Simulation summary

Q: What does r²SCAN give for the (010) surface of InAlSe2 (P-1) (20.2 Å film)?
A: The CBM depth below vacuum is 3.9 eV.

Q: What does optB88-vdW give for the (100) surface of Li2SnO3 (Cmc21) (10.1 Å film)?
A: The CBM depth below vacuum is 3.9 eV.

Task: estimate the PBEsol result for a (010) slab of ordered In1.5Al0.5NAs (Cm, #8) (slab thickness = 7.3 Å).
Answer: CBM depth below vacuum 4.6 eV

Q: What does PBEsol give for the (11-20) surface of SnGe4SSe4 (R3m) (3.9 Å film)?
A: The CBM depth below vacuum is 3.9 eV.